Simulation summary

## Cs2AgTcCl6 (space group Fm-3m)
r²SCAN+rVV10 results
largest atomic moment: 1.43 μB

## tetragonal ScRhIrSi2 (space group P4/nmm)
r²SCAN results
volume: 15.5 Å³/atom

## rhombohedral CrAsTe3 (space group R3m)
r²SCAN+rVV10 results
energy of formation: -0.22 eV/atom

## tetragonal Fe2OF4 (space group I4/mmm)
r²SCAN+U fit to orders results
magnon bandwidth by the fit to orders: 114 meV
Curie-Weiss temperature by the fit to orders: -1209 K
magnon speed by the fit to orders: 40.1 km/s

## CsCoO2 (space group Fmmm)
r²SCAN+U results
volume: 21.7 Å³/atom

## tetragonal Tb2Au2Sn (space group P4/mbm)
PBE results
volume: 24.0 Å³/atom

## hexagonal BaZnOTe (space group P63mc)
HSEsol results
volume: 25.1 Å³/atom

## orthorhombic TlCuMgSe2 (space group Cccm)
PBEsol results
density: 6.57 g/cm³

## SrAl2S4 (space group Fdd2)
r²SCAN results
volume: 23.6 Å³/atom

## Cs2FeO(PO4) (space group P21/m)
r²SCAN+U results
net moment: 0.00 μB/atom

## tetragonal SrAg2Ge2 (space group I4/mmm)
r²SCAN results
density: 6.92 g/cm³
energy above competing phases: -17 meV/atom
states at Fermi level: 0.29 per eV per atom

## orthorhombic arsenic(V) chloride (space group Cmm2)
r²SCAN+D4 results
energy of formation: -0.60 eV/atom